We ran DFT-r2SCAN on Y5Fe2Ag (space group I4/mcm) and found that its EFG tensor eigenvalue V_zz for Fe is -4.03 ×10²¹ V/m², its EFG asymmetry parameter η at the Fe site is 0.73, its EFG tensor eigenvalue V_zz for Ag is 5.42 ×10²¹ V/m² and its EFG asymmetry parameter η at the Ag site is 0.01.
When Ag5 Cu3 F12 (space group No. 189) is calculated with r2SCAN+U, the EFG tensor eigenvalue V_zz for Cu is 25.9 ×10²¹ V/m², the EFG asymmetry parameter η at the Cu site is 0.22, the modulus of the copper nuclear quadrupole coupling e²Qq/h is 138 MHz and the highest pure quadrupole resonance frequency of copper is 69.5 MHz.
When Ca2Zn3GaAl4 (space group P-4m2) is calculated with DFT-r2SCAN, the EFG tensor eigenvalue V_zz for Ca is 1.21 ×10²¹ V/m², the EFG asymmetry parameter η at the Ca site is 0.34, the modulus of the calcium nuclear quadrupole coupling e²Qq/h is 1.20 MHz, the highest pure quadrupole resonance frequency of calcium is 0.254 MHz, the EFG tensor eigenvalue V_zz for Ga is -4.60 ×10²¹ V/m² and the EFG asymmetry parameter η at the Ga site is 0.00.
When La1 Pd2 Si2 (space group No. 139) is calculated with DFT-r2SCAN, the EFG tensor eigenvalue V_zz for La is 0.02 ×10²¹ V/m², the EFG tensor eigenvalue V_zz for Si is 1.63 ×10²¹ V/m² and the EFG asymmetry parameter η at the Si site is 0.00.
We ran DFT-r2SCAN on YMg2As2 (space group P-3m1) and found that its EFG tensor eigenvalue V_zz for Y is -0.21 ×10²¹ V/m², its EFG asymmetry parameter η at the Y site is 0.00, its EFG tensor eigenvalue V_zz for Mg is 0.03 ×10²¹ V/m², its EFG tensor eigenvalue V_zz for As is 0.12 ×10²¹ V/m², its EFG asymmetry parameter η at the As site is 0.00 and its modulus of the arsenic nuclear quadrupole coupling e²Qq/h is 0.932 MHz.
When Al2 Fe1 Mn1 (space group No. 139) is calculated with DFT-r2SCAN, the EFG tensor eigenvalue V_zz for Mn is 5.26 ×10²¹ V/m², the EFG asymmetry parameter η at the Mn site is 0.00, the modulus of the manganese nuclear quadrupole coupling e²Qq/h is 41.9 MHz, the highest pure quadrupole resonance frequency of manganese is 12.6 MHz, the EFG tensor eigenvalue V_zz for Fe is 2.18 ×10²¹ V/m² and the EFG asymmetry parameter η at the Fe site is 0.00.
When Ba1 Co1 N3 (space group No. 63) is calculated with DFT-r2SCAN, the EFG tensor eigenvalue V_zz for Ba is -0.90 ×10²¹ V/m², the EFG asymmetry parameter η at the Ba site is 0.43, the modulus of the barium nuclear quadrupole coupling e²Qq/h is 5.12 MHz, the highest pure quadrupole resonance frequency of barium is 2.64 MHz, the EFG tensor eigenvalue V_zz for Co is -2.05 ×10²¹ V/m² and the EFG asymmetry parameter η at the Co site is 0.08.
When Cs2 O3 Os1 (space group No. 194) is calculated with r2SCAN+rVV10, the EFG tensor eigenvalue V_zz for O is 3.33 ×10²¹ V/m², the EFG asymmetry parameter η at the O site is 0.83, the modulus of the oxygen nuclear quadrupole coupling e²Qq/h is 2.06 MHz and the highest pure quadrupole resonance frequency of oxygen is 0.562 MHz.
When Br5 Tl3 Zn1 (space group No. 140) is calculated with r2SCAN+rVV10, the EFG tensor eigenvalue V_zz for Zn is -1.06 ×10²¹ V/m², the EFG asymmetry parameter η at the Zn site is 0.00, the modulus of the zinc nuclear quadrupole coupling e²Qq/h is 3.14 MHz and the highest pure quadrupole resonance frequency of zinc is 0.941 MHz.
When K4CeY3S8 (space group R-3m) is calculated with r2SCAN+rVV10, the EFG tensor eigenvalue V_zz for Y is 2.15 ×10²¹ V/m² and the EFG asymmetry parameter η at the Y site is 0.26.
We ran r2SCAN+rVV10 on Cu2(SeH)Se (space group C2/m) and found that its EFG tensor eigenvalue V_zz for H is 1.64 ×10²¹ V/m², its EFG asymmetry parameter η at the H site is 0.02, its modulus of the hydrogen nuclear quadrupole coupling e²Qq/h is 0.113 MHz and its highest pure quadrupole resonance frequency of hydrogen is 0.086 MHz.
When Po8 Rb1 Y5 (space group No. 12) is calculated with r2SCAN+rVV10, the EFG tensor eigenvalue V_zz for Rb is 2.23 ×10²¹ V/m², the EFG asymmetry parameter η at the Rb site is 0.84, the modulus of the rubidium nuclear quadrupole coupling e²Qq/h is 7.20 MHz and the highest pure quadrupole resonance frequency of rubidium is 4.01 MHz.